Simulation summary

Compound  Functional  Remark  Result
film of R-3m TlBiTe2 (01-12) on Fdd2 Sr3P4 (100)  r2SCAN+rVV10  -  shortest distance across the interface 2.63 Å
I4/mmm In(101) on P63/mmc BaNiO3(10-10)  r2SCAN+rVV10 with HSE06 band edges  this method failed a lab check: a barrier's change between two metals on one substrate  ΦBn 0.55 eV; ΦBp 2.65 eV
film of I4/mmm TiAl3 (101) on P-6m2 InSe (0001)  r2SCAN+rVV10  this method failed a lab check: work of separation  ideal work of separation 1.19 J/m^2
β-Ga2O3 (010) contacted by V3B2  r2SCAN with HSE06 band edges  this method failed its lab check  ΦBn 0.33 eV; ΦBp 3.86 eV
monolayer HgI2 stacked on monolayer ZrS3  r2SCAN+rVV10 with HSE06 band edges  this method failed a lab check: barrier for holes  Ev(ZrS3) - Ev(HgI2) -0.146 eV
CdTe (001) contacted by VB  DFT (r2SCAN)  -  interfacial energy γ 2.40 J/m^2
Pnnm Pd2B(110) on P-4m2 InGaP2(100) [zincblende (110)]  r2SCAN+rVV10 with HSE06 band edges  this method failed a lab check: a barrier's change between two metals on one substrate  ΦBn 0.94 eV; ΦBp 0.84 eV
film of P6_3/mmc BN (0001) on P2_1/m HfSe3 (001)  r2SCAN+rVV10  -  ideal work of separation 0.32 J/m^2; shortest distance across the interface 3.47 Å; interfacial dipole -0.14 eV